According to r2SCAN, rhombohedral LiMn$_2$TaO$_6$ (space group R3) has a volume of 10.5 Å³ per atom.